Simulation summary

* AlVC₂ (P3m1): AM05 (remark: doubtful: it includes the strain energy of another functional's geometry) energy of formation 0.20 eV per atom
* fluorite TiO₂ (Fm3̄m): hybrid DFT (HSE06) computed band gap 2.63 eV [observed: TiO2 (phase not stated): band gap 3.0 eV (298 K)]
* hexagonal close-packed Ru, under biaxial strain of +1% in the (0001) plane, other dimensions fixed: optB88-vdW density of states within about 0.2 eV of the Fermi level 0.849 states/eV per atom, mean Fermi velocity 6.564 10⁵ m/s, energy relative to the unstrained cell 6.258 meV/atom, mean in-plane stress, positive in tension 6.839 GPa
* Ti₂W₅ (Fmmm), +2% uniaxial deformation along [100]: EAM (force field) volume 16.5 Å³ per atom
* Ca₂HfZrO₆ (P4/mmm), with the lattice vectors of Sr₂HfZrO₆: DFT (LDA) (remark: doubtful) hole mass (harmonic mean over directions) 1.263 m_e
* Hf₂ZrSSe₅ (P3m1), under biaxial strain of +1.6% in the (0001) plane, other dimensions fixed: MACE-MPA-0+D3(BJ) (machine-learned potential) (remark: without LO-TO splitting) top optical phonon 292 cm⁻¹
* PbZrO₃ (P4mm), under biaxial strain of +1% in the (001) plane: DFT (PBEsol) strain normal to the (001) plane -0.953 %
* Cu7Al (R-3m), -0.8% biaxial strain in the (11-20) plane: EAM (force field) volume 12.1 Å³ per atom
* In8Te3Se3S2 (Pm), +2% biaxial strain in the (001) plane, other dimensions held: r2SCAN+D3(BJ) mean distance to the nearest neighbour 2.684 Å, shortest distance from Se to its first shell of neighbours 2.688 Å, longest distance from Se to its first shell of neighbours 2.712 Å
* NaScZr₂O₆ (Fm3̄m): MACE-MPA-0 (machine-learned potential) shear modulus (Hill average) 70.12 GPa, Young's modulus (Hill average) 183.2 GPa, elastic constant C11 321.4 GPa, elastic constant C12 75.30 GPa, elastic constant C44 47.23 GPa, Poisson's ratio (Hill average) 0.306
* Pt₃TeSSe₄, 2D slab: DFT (PBEsol) lattice constant a 3.710 Å, lattice constant b 19.27 Å, mean distance to the nearest neighbour 2.477 Å, height between the outermost atoms 2.934 Å, shortest distance from Pt to its first shell of neighbours 2.393 Å, longest distance from Pt to its first shell of neighbours 2.637 Å
* ferroelectric orthorhombic ZrO₂, under biaxial strain of +3% in the (100) plane, other dimensions fixed: DFT (PBE) lowest optical phonon at the zone centre (negative if imaginary) 107.5 cm⁻¹, mean electronic relative permittivity 5.489, long-wavelength refractive index (mean over directions) 2.343 [observed: unstrained ZrO2 (phase not stated): electronic permittivity 4.8 (refractive index squared), refractive index 2.05]
* Hf2TiTe6 (P-3m1): AM05 density of states within about 0.2 eV of the Fermi level 0.392 states/eV per atom
* Mg₂Zn₃O₅ (I4̄m2), -1.5% uniaxial deformation along [001]: DFT (PBEsol) energy relative to the unstrained cell 0.455 meV/atom, uniaxial stress, positive in tension -0.743 GPa
* CsH2PO4 (P21/m), +0.75% biaxial strain in the (001) plane: HSE06@PBE computed smallest direct gap 6.933 eV
* WAl₅ (P6₃22): DFT (PBE) energy of formation -0.15 eV per atom
* Ag₂PdPbO₄ (I4̄m2), with the lattice vectors of Ag₂PdSnO₄: AM05 density of states within about 0.2 eV of the Fermi level 0.420 states/eV per atom
* NiCu₂ (I4/mmm), with the lattice vectors of PtCu₂: DFT (PBEsol) mean distance to the nearest neighbour 2.534 Å, mean distance from the Ni site to its 12 nearest neighbours 2.615 Å
* Ba2TiTaO6 (P4/mmm), +2.4% uniaxial strain along [001]: DFT (r2SCAN) volume 13.5 Å³ per atom
* InB₅P₆ (Amm2): DFT (LDA) density of states within about 0.4 eV of the Fermi level 0.100 states/eV per atom
* BaNi₂P₂O₈ (R3̄), under biaxial strain of +0.5% in the (101̄0) plane: DFT (PBEsol) lattice constant c 23.35 Å, density 4.808 g/cm³, mean distance to the nearest neighbour 1.724 Å, shortest distance from O to its first shell of neighbours 1.526 Å, longest distance from O to its first shell of neighbours 1.568 Å, strain normal to the (10-10) plane -0.306 % [observed: unstrained BaNi2P2O8 (R-3): a = 4.81, c = 23.22 Å (4.2 K)]
* KScZr₂O₆ (P4/mmm): DFT (LDA) (remark: doubtful) hole mass (harmonic mean over directions) 1.187 m_e
* MoReS2Te2 (P-6m2): rev-vdW-DF2 energy of formation -0.29 eV per atom
* Ru₂Co₃Zn₅ (P6̄m2): SevenNet-0 (machine-learned potential) (remark: without LO-TO splitting) top optical phonon 291 cm⁻¹